[r2SCAN+rVV10] Sr2ZrCl8 (#15): V/N = 27.2 Å³ per atom
[r2SCAN+rVV10] TaTe2 (Cm): net magnetization = 0.11 μB per atom
[HSEsol] potassium lanthanum sulfide (#166): net magnetization = 0.00 μB per atom
[r2SCANh] ilmenite potassium metaantimonate: calculated energy band gap = 4.57 eV
[HSEsol] CsLuPoTe (#24): net magnetization = 0.00 μB per atom
[r2SCAN+U] Sr4Fe4O11 (P4/mmm): formation energy per atom = -2.31 eV/atom
[r²SCAN] ZrNb2Ge2 (#127): bulk modulus = 168 GPa
[PBE] Li3Al2 (#166): crystal density = 1.54 g cm⁻³, formation energy with respect to competing phases = -8 meV/atom, energy of cohesion = 2.53 eV/atom, electronic DOS g(EF) = 0.20 per eV per atom
[r²SCAN] Sr2MnRuO6 (#83): calculated energy band gap = 0.00 eV
[r²SCAN] Cd3AsI3 (Pm): V/N = 38.1 Å³ per atom
[r²SCAN] ferroelectric orthorhombic hafnium oxide: crystal density = 10.47 g cm⁻³, formation energy with respect to competing phases = 20 meV/atom, energy of cohesion = 7.80 eV/atom; vs observed: HfO2 (phase not stated): cohesive energy 7.815 eV per atom (heats of formation); HfO2 (tetragonal, P42/nmc): density 10.01 g/cm³ (theoretical density)
[r²SCAN] Ca5Ag3 (#140): calculated energy band gap = 0.00 eV
[r²SCAN] Sc6Be16Ge7 (#225): calculated energy band gap = 0.00 eV
[PBE] CsMg2F5 (#109): formation energy per atom = -3.27 eV/atom
[r²SCAN] Zr3FeSb5 (#193): net magnetization = 0.00 μB per atom
[r2SCAN+rVV10] CsBi(SO4)2 (#150): crystal density = 4.44 g cm⁻³, formation energy with respect to competing phases = 21 meV/atom, energy of cohesion = 4.38 eV/atom
[derived from the RPA on formation and cohesion (on PBEsol's orbitals)] LiCuZnGa (#216): RPA-calculated energy of formation per atom of lithium = -0.91 eV
[r²SCAN] Zr3Bi (#221): net magnetization = 0.12 μB per atom
[HSE06] NaLaAs2 (P21/m): V/N = 24.5 Å³ per atom
[r2SCAN+rVV10] CrThS3 (#62): formation energy per atom = -1.77 eV/atom
[PBE] Na2FeS2 (#72): formation energy per atom = -0.83 eV/atom
[r²SCAN] Rb3NiO3 (#38): formation energy per atom = -1.25 eV/atom
[r2SCAN+rVV10] rhodium oxyhydroxide (#43): net magnetization = 0.00 μB per atom
[r²SCAN] lanthanum chloride (#62): crystal density = 3.90 g cm⁻³, formation energy with respect to competing phases = 42 meV/atom, energy of cohesion = 4.71 eV/atom; vs observed: LaCl3 (P63/m): cohesive energy 4.84 eV per atom (heats of formation); LaCl3 (hexagonal, P63/m): density 3.842 g/cm³ (293 K)